(110)-oriented Si slab with one Si-H bond per top atom, to which 2.4 HF per nm² is then added, recoil ejection of SiF3 from the surface, single 5.433 eV recoil event, entire SiF3 fragment knocked perpendicularly away from the surface, initially held by 1 Si–Si bond with its Si atom 0.95 Å lower than the highest atom, lateral cell area 1.25 nm², 0 K; r²SCAN molecular dynamics; mag. moment on the SiF3 (atomic spheres, 14.8 fs): 0.00 μB; mag. moment on the SiF3 (atomic spheres, 31.3 fs): 0.00 μB; mag. moment on the SiF3 (atomic spheres, 50.8 fs): 0.00 μB; mag. moment on the SiF3 (atomic spheres, 73.3 fs): 0.00 μB; mag. moment on the SiF3 (atomic spheres, 101.8 fs): 0.35 μB